The band of the Si-H stretch of SiH3 bonded to O (the lower in wavenumber of 2 such; one mode per cell) at the reacting site before the step O-H* + O-SiH3* → (O)2SiH2* + H2 (earlier: SiH3(NiPr2) binds at O-H and loses NiPr2 as HNiPr2) on amorphous SiO$_2$ surface with 4.1 OH groups per nm² (A$_{cell}$ = 1.5 nm²) was studied in PBEsol (remark: not checked against measurements; one small patch, and a learned potential made the glass), where its I$_{IR}$ per cell (E ⊥ surface) equals 1.3 km/mol.
The band of the symmetric C-H stretch of CH3 bonded to N (6 modes per cell) at the reacting site after the step Ge-H* + Hf(NMe2)4 → Ge-Hf(NMe2)3* + HNMe2 on Ge(100)-(2×1) with the dangling bond of each dimer atom saturated by H (A$_{cell}$ = 1.3 nm²) was studied in PBEsol (remark: not checked against measurements; the product may have lower forms), where its I$_{IR}$ per cell (E ⊥ surface) equals 70 km/mol.
Within PBEsol, the band of the Si-H stretch of SiH bonded to three Si (one mode per cell) at the reacting site after the step AsH3(g) → AsH2* + H* (at the two atoms of one dimer (bare Si and bare Si)) on bare Si(001)-2×1 (A$_{cell}$ = 2.4 nm²) (remark: not checked against measurements; the product may have lower forms; rough, from few k-points) is found to have an in-plane IR intensity per cell (x + y) of 17 km/mol.
The band of the bend of NH bonded to two Si (mixed with the umbrella of CH3 bonded to Si; one mode per cell) at the reacting site after the step N-H* + SiMe3(NMe2) → N-SiMe2(NMe2)* + CH4 on β-Si$_3$N$_4$(0001) surface terminated with 6.0 NH$_2$ and 6.0 NH per nm² (A$_{cell}$ = 1.5 nm²) was studied in r2SCAN+rVV10 (remark: not checked against measurements; the product may have lower forms), where its I$_{IR}$ per cell (E ⊥ surface) equals 46 km/mol.
The band of the wag of CH2 bonded to C and Zn (mixed with the rock of CH3 bonded to C; one mode per cell) at the reacting site after the step O-H* + ZnEt2 → O-ZnEt* + C2H6 on HfO$_2$(-111) (monoclinic, hydroxylated, terminal OH 2.3/nm², bridging OH 2.3/nm²) (A$_{cell}$ = 1.3 nm²) was studied in r2SCAN+rVV10 (remark: not checked against measurements; the product may have lower forms), where its I$_{IR}$ per cell (E ⊥ surface) equals 1.4 km/mol.
Within rev-vdW-DF2, the band of the Al-O stretch of OH bonded to two Al and Hf (mixed with the skeletal bend at Al bonded to six O; motion of the slab's own bonds; one mode per cell) at the reacting site after the step O-H* + HfI4 → O-HfI3* + HI on hydroxylated (0001) surface of α-Al$_2$O$_3$ at a bridging OH coverage of 15.3 nm⁻² (A$_{cell}$ = 1.4 nm²) (remark: not checked against measurements; the product may have lower forms; less sure, as it couples to atoms that were held) is found to have an I$_{IR}$ per cell (E ⊥ surface) of 35 km/mol.